First-principles data

[r2SCAN meta-GGA] a-InGaZnO4, O atom (neighbours Ga at 1.98 Å (which has 4 O), In at 2.13 Å (5 O), Zn at 2.16 Å (5 O), In at 2.20 Å (5 O); 2.27 Å from the defect) at an O vacancy (charge +2; the missing O was bonded to 1 In, 2 Ga and 1 Zn; nearest metals Ga at 2.3 Å, In at 2.4 Å, Ga at 2.5 Å, Ga at 2.8 Å and Zn at 2.9 Å) (remark: such values missed their lab check; a learned potential made the glass): quadrupole coupling C_Q of ¹⁷O = 3.24 MHz, field-gradient asymmetry η = 0.06